DFT results

Task: estimate the r2SCAN molecular dynamics result for the recoil ejection of H from the surface of aminated monoclinic HfO2(001), with 3.8 bridging NH2 and 3.8 bridging OH per nm² (kick along the outward normal to the H atom, which has 1 H-O bond to the surface and lies 1.39 Å below the highest atom, 1.06 nm² cell at 0 K, one trajectory after a recoil of 6.002 eV).
Answer: spin moment inside the atomic spheres of the hydrogen at 40.21 fs 0.38 μB